Computed values

compound  space group  case  theory  result
Zn2SiO4 phase II  -  Ru dopant on a Zn site, 1 in every 16 substituted  r2SCAN+rVV10  computed HOMO-LUMO energy gap ΔEHL 0.838 eV
In3Ga2N5  Cm, #8  -  SCAN+rVV10  computed HOMO-LUMO energy gap ΔEHL 0.172 eV
Cs2BaThS4  P2/m, #10  neutral missing Cs atom (site 1 of 2), periodic cell with 32 atoms  DSH  computed HOMO-LUMO energy gap ΔEHL 0.000 eV; maximum local spin moment 0.158 μB
beta-MoSi2  P6222  Re substituting for Mo, 1 in 9  PBEsol  computed HOMO-LUMO energy gap ΔEHL 0.000 eV
CdSnP2 chalcopyrite  -  Pb dopant on a Cd site, 1 in every 8 substituted  PBEsol  computed HOMO-LUMO energy gap ΔEHL 0.000 eV
chalcopyrite CuAlTe2  -  Fe dopant on a Cu site, 1 in every 8 substituted  GW (G0W0 from r2SCAN)  computed HOMO-LUMO energy gap ΔEHL 0.583 eV
Ga6AlN7  R3m, #160  Si dopant on a N site (site 1 of 7), doped with 4.76% silicon  HSE12  computed HOMO-LUMO energy gap ΔEHL 0.000 eV
Ga7P2As2Sb3  P1, #1  Al dopant on a Ga site (next to 4 Sb), 1 in every 14 substituted  BLYP+D3(BJ)  computed HOMO-LUMO energy gap ΔEHL 0.000 eV
In4AlAs4Sb  I-4m2, #119  neutral In-on-As antisite (next to 4 In), periodic cell with 30 atoms  PBEsol  computed HOMO-LUMO energy gap ΔEHL 0.000 eV
Cu2ZnSiSe4  Pmn21  Bi substituting for Se (site 3 of 3), 1 in 16  HSE06  computed HOMO-LUMO energy gap ΔEHL 0.795 eV; total magnetization of the cell 1 μB; maximum local spin moment 0.222 μB
Ba5CrN5  C2/m, #12  Na dopant on a Ba site (site 2 of 4), 1 in every 20 substituted  r2SCAN+rVV10  computed HOMO-LUMO energy gap ΔEHL 0.000 eV
CdZn3Se3Te  R3m, #160  neutral Zn-on-Te antisite, periodic cell with 32 atoms  LC-ωPBE  computed HOMO-LUMO energy gap ΔEHL 5.170 eV; total magnetization of the cell 2 μB; maximum local spin moment 0.258 μB
Ba2CaCr2O6  I4/mmm, #139  neutral missing Cr atom, periodic cell with 44 atoms  HISS  computed HOMO-LUMO energy gap ΔEHL 1.704 eV; total magnetization of the cell 18 μB; maximum local spin moment 2.526 μB
CsLiTeCl6  P312, #149  neutral missing Cl atom, periodic cell with 27 atoms  LC-ωPBE  computed HOMO-LUMO energy gap ΔEHL 6.924 eV; total magnetization of the cell 1 μB; maximum local spin moment 0.572 μB
B-type Sc2O3  -  Cu dopant on a Sc site (site 2 of 3), 1 in every 12 substituted  MN15  computed HOMO-LUMO energy gap ΔEHL 4.300 eV
ramsdellite TiO2  Pnma  Cu substituting for Ti, 1 in 8  r2SCAN  computed HOMO-LUMO energy gap ΔEHL 0.491 eV